Computed values

Rh (space group Fm-3m), interstitial Ar atom, most stable site, Ar next to 4 Rh, Ar taken from Ar gas / r²SCAN+rVV10 on rescaled r²SCAN geometries (remark: not checked against measurements; the small cell strains the interstitial, raising its energy) / E_sol (no ZPE): 12.47 eV / ZPE-corrected solution energy (ZPE from r2SCAN): 12.54 eV
Mo2N (space group I41/amd), interstitial Au / optB86b-vdW on r²SCAN geometries (remark: not checked against measurements; the host's order may not be its lowest; the perfect host can distort, which makes this less sure; a lower, rearranged form of the interstitial may be missing) / dissolution energy of Au, referenced to bulk Au: 5.47 eV
hydrogenated amorphous silicon carbide (a-SiC:H, 42 at.% H, Si40C44H60 cell), one CO molecule, at one cell's lowest site, centred 2.08 Å from the nearest atom of the undisturbed glass, closest contact C to H 2.01 Å / PBE0-D3(BJ) on r²SCAN+rVV10 geometries (remark: not checked against measurements; the glass is a bond-switching model; for the intact gas, which may also react with the glass) / binding energy of the dissolved species in the host (free gas as zero, negative if bound): 0.25 eV
additional ruthenium atom in the amorphous Cu50Zr50 matrix, relaxed from the largest voids, mean over sites / PBEsol on r²SCAN geometries (remark: not checked against measurements; a learned potential made the glass) / dissolution energy relative to bulk Ru: -0.39 eV
TiAlN2 (space group I41/amd), interstitial Ru, an ordered alloy / r2SCAN (remark: not checked against measurements) / dissolution energy of Ru, referenced to bulk Ru: 9.27 eV
interstitial Mo in organosilicate glass (SiCOH), CH3/Si = 1/3, charge +1, Fermi level at mid-gap, mean over cells' lowest sites / r2SCAN (remark: not checked against measurements; the glass is a bond-switching model) / dissolution energy relative to bulk Mo: 4.46 eV / dissolution energy with respect to a free Mo atom: -1.15 eV
amorphous SiO2 of low density, one Ar atom, at one cell's lowest site, centred 3.35 Å from the nearest atom of the undisturbed glass, closest contact Ar to O 3.36 Å / PBE0-D3(BJ) on r²SCAN+rVV10 geometries (remark: not checked against measurements; the glass is a bond-switching model) / binding energy of the dissolved species in the host (free gas as zero, negative if bound): -0.22 eV
organosilicate glass (SiCOH) with one methyl group to each Si (modelled as Si22C22O33H66), one HF molecule, at one cell's lowest site, centred 1.72 Å from the nearest atom of the undisturbed glass, closest contact H to O 1.62 Å / PBE0-D3(BJ) on r²SCAN+rVV10 geometries (remark: not checked against measurements; the glass is a bond-switching model) / binding energy of the dissolved species in the host (free gas as zero, negative if bound): -0.44 eV
additional beryllium atom in the amorphous Ti42C17N41 matrix, relaxed from the largest voids, mean over sites / r2SCAN (remark: not checked against measurements; a learned potential made the glass) / dissolution energy relative to bulk Be: -0.56 eV
additional cobalt atom in the amorphous HfSiO4 matrix, charge +3, Fermi level at mid-gap, mean over cells' lowest sites / r2SCAN (remark: not checked against measurements; a learned potential made the glass) / dissolution energy relative to bulk Co: 3.09 eV / dissolution energy with respect to a free Co atom: -1.54 eV
NiSi (space group Pnma), Ag on Ni's site / RPBE on r²SCAN geometries (remark: not checked against measurements) / solution energy of Ag relative to bulk Ag and bulk Ni: 2.43 eV
calcium interstitial in hydrogenated silicon nitride glass (SiN:H), 20 at.% hydrogen, charge +2, Fermi level at mid-gap, mean over cells' lowest sites / HSE06 on r²SCAN geometries (remark: not checked against measurements; the glass is a bond-switching model; the guest binds to a flaw of the glass in some cells) / dissolution energy with respect to a free Ca atom: -3.42 eV